Computed values

Al2NP (Cm), Si replacing P, with 25% silicon and -2.25% equibiaxial strain parallel to (10-10) in the ordered crystal's frame | DFT (PBE) | a-axis length: 6.167 Å | lattice parameter b: 3.411 Å | c-axis length: 5.664 Å | mean distance between the dopant and its 4 nearest neighbours: 2.321 Å | volume change per atom: 0.471 %